Relaxed structures from a DFT study of Al on C's site next to Al on C's site in C (Fd-3m)

They can include metastable forms, forms that only their symmetry keeps from distorting, and reference structures, such as a clean host or a free molecule. Many lattices were held, and may come from another functional. Learned potentials proposed many of the starting structures, and made any amorphous part.

A supercell with the defect (2 Al and 214 C atoms), relaxed in r2SCAN:
216
Lattice="0 0 10.6793 0 -10.6793 0 10.6793 0 0" pbc="T T T"
C 4.053 -6.723 0.226
C 0.439 -10.243 0.443
C 4.006 -10.24 0.434
C 7.572 -10.242 0.438
C 2.214 -8.462 0.434
C 5.818 -8.488 0.411
C 9.325 -8.475 0.438
C 0.394 -6.721 0.418
C 7.571 -6.675 0.434
C 5.792 -4.884 0.434
C 9.346 -4.897 0.446
C 4.051 -3.064 0.418
C 7.573 -3.108 0.443
C 2.227 -1.336 0.446
C 5.805 -1.315 0.437
C 9.344 -1.334 0.449
C 0.449 -3.119 0.476
Al 2.433 -5.103 0.654
C 3.1 -9.358 1.32
C 6.687 -9.357 1.325
C 10.21 -9.365 1.335
C 1.26 -7.609 1.333
C 4.952 -7.622 1.256
C 8.449 -7.568 1.33
C 6.688 -5.77 1.32
C 10.22 -5.786 1.336
C 8.458 -3.999 1.335
C 4.939 -3.929 1.333
C 3.116 -2.211 1.336
C 6.696 -2.201 1.334
C 10.226 -2.217 1.338
C 1.329 -0.448 1.335
C 4.898 -0.439 1.33
C 8.455 -0.445 1.334
C 1.265 -3.935 1.465
Al 3.712 -6.382 1.932
C 2.214 -10.24 2.225
C 5.787 -10.233 2.218
C 9.333 -10.242 2.225
C 0.403 -8.488 2.222
C 3.992 -8.497 2.211
C 7.564 -8.457 2.218
C 5.827 -6.662 2.211
C 9.334 -6.675 2.225
C 7.571 -4.884 2.225
C 5.818 -3.073 2.222
C 9.337 -3.107 2.233
C 0.437 -1.327 2.233
C 4.005 -1.325 2.225
C 7.572 -1.323 2.225
C 2.006 -6.721 2.271
C 0.395 -4.868 2.27
C 4.051 -4.675 2.271
C 2.198 -3.065 2.27
C 1.312 -9.36 3.117
C 4.894 -9.347 3.114
C 8.447 -9.345 3.114
C 6.677 -7.564 3.114
C 10.212 -7.57 3.12
C 8.449 -5.78 3.118
C 6.691 -3.982 3.116
C 10.199 -3.999 3.146
C 1.329 -2.19 3.146
C 4.9 -2.203 3.12
C 8.454 -2.215 3.119
C 3.11 -0.439 3.118
C 6.676 -0.438 3.114
C 10.225 -0.444 3.119
C 3.037 -7.621 3.172
C 1.26 -5.782 3.159
C 4.952 -5.707 3.172
C 3.112 -3.93 3.159
C 0.433 -10.24 4.011
C 3.999 -10.233 4.006
C 7.561 -10.231 4.003
C 2.192 -8.487 4.037
C 9.332 -8.457 4.006
C 5.779 -8.448 3.998
C 0.403 -6.672 4.038
C 3.991 -6.661 4.047
C 7.563 -6.669 4.006
C 2.214 -4.884 4.012
C 5.817 -4.861 4.037
C 9.324 -4.888 4.025
C 0.435 -3.105 4.02
C 4.002 -3.073 4.037
C 7.57 -3.102 4.011
C 2.218 -1.315 4.024
C 5.787 -1.322 4.006
C 9.342 -1.332 4.01
C 3.105 -9.356 4.907
C 6.671 -9.341 4.891
C 10.225 -9.346 4.896
C 1.312 -7.566 4.911
C 4.894 -7.564 4.897
C 8.447 -7.564 4.895
C 3.1 -5.769 4.908
C 6.687 -5.775 4.907
C 10.21 -5.784 4.916
C 1.327 -3.997 4.905
C 4.896 -3.981 4.911
C 8.45 -3.999 4.906
C 3.114 -2.201 4.916
C 6.676 -2.215 4.896
C 10.231 -2.221 4.906
C 1.329 -0.441 4.906
C 4.894 -0.438 4.895
C 8.452 -0.442 4.896
C 2.219 -10.241 5.791
C 5.784 -10.231 5.78
C 9.341 -10.237 5.786
C 0.432 -8.462 5.79
C 3.999 -8.456 5.783
C 7.561 -8.454 5.78
C 2.214 -6.675 5.79
C 5.787 -6.669 5.783
C 9.332 -6.675 5.791
C 0.438 -4.894 5.793
C 4.005 -4.884 5.79
C 7.572 -4.888 5.791
C 2.224 -3.108 5.793
C 5.792 -3.102 5.79
C 9.346 -3.112 5.794
C 0.443 -1.336 5.794
C 4.005 -1.323 5.791
C 7.567 -1.331 5.786
C 1.329 -9.356 6.67
C 4.894 -9.345 6.667
C 8.452 -9.346 6.672
C 3.11 -7.568 6.669
C 6.675 -7.564 6.667
C 10.225 -7.569 6.674
C 1.329 -5.785 6.678
C 4.898 -5.78 6.669
C 8.455 -5.784 6.675
C 3.115 -3.999 6.678
C 6.686 -3.999 6.67
C 10.236 -4.005 6.684
C 1.335 -2.227 6.684
C 4.899 -2.215 6.674
C 8.459 -2.223 6.679
C 3.114 -0.445 6.675
C 6.676 -0.442 6.672
C 10.233 -0.449 6.679
C 2.218 -8.475 7.544
C 5.805 -4.888 7.544
C 0.443 -10.244 7.565
C 4.005 -10.241 7.552
C 7.567 -10.237 7.56
C 5.787 -8.457 7.551
C 9.342 -8.46 7.561
C 0.437 -6.684 7.556
C 4.005 -6.675 7.554
C 7.572 -6.675 7.552
C 2.227 -4.896 7.566
C 9.344 -4.899 7.564
C 0.453 -3.123 7.578
C 4.014 -3.107 7.556
C 7.574 -3.112 7.565
C 2.229 -1.334 7.564
C 5.79 -1.332 7.561
C 9.349 -1.34 7.569
C 3.115 -9.365 8.43
C 6.676 -9.346 8.444
C 1.329 -7.596 8.419
C 4.9 -7.57 8.432
C 8.454 -7.569 8.444
C 3.116 -5.786 8.441
C 6.696 -5.784 8.43
C 10.226 -5.788 8.447
C 4.926 -3.999 8.419
C 3.118 -2.217 8.447
C 4.899 -0.444 8.444
C 10.231 -9.356 8.451
C 1.348 -4.018 8.471
C 8.464 -4.005 8.456
C 6.686 -2.221 8.451
C 10.242 -2.233 8.462
C 1.335 -0.454 8.456
C 8.459 -0.449 8.453
C 2.224 -10.243 9.338
C 5.792 -10.24 9.331
C 9.346 -10.244 9.341
C 0.435 -8.47 9.334
C 4.002 -8.488 9.302
C 7.571 -8.462 9.331
C 2.199 -6.721 9.294
C 5.818 -6.672 9.302
C 9.337 -6.684 9.336
C 0.45 -4.926 9.349
C 4.051 -4.869 9.294
C 7.573 -4.894 9.337
C 2.256 -3.119 9.349
C 5.8 -3.105 9.334
C 4.014 -1.327 9.336
C 7.574 -1.336 9.341
C 9.358 -3.123 9.352
C 0.453 -1.349 9.352
C 1.328 -9.355 10.227
C 4.897 -9.361 10.211
C 8.45 -9.356 10.229
C 3.113 -7.608 10.16
C 6.691 -7.566 10.211
C 10.199 -7.596 10.229
C 1.266 -5.916 10.166
C 4.939 -5.783 10.16
C 8.458 -5.785 10.228
C 6.685 -3.997 10.227
C 10.25 -4.018 10.247
C 3.246 -3.936 10.166
C 1.348 -2.241 10.247
C 4.926 -2.189 10.228
C 8.464 -2.227 10.234
C 10.236 -0.454 10.234
C 3.115 -0.448 10.228
C 6.687 -0.441 10.229
